crystal & symmetry & method & calculated energy band gap [eV] \\
\hline
Li₅PSe₄Cl₂ & Amm2, #38 & DD-r²SCANH with spin-orbit coupling & 3.41 \\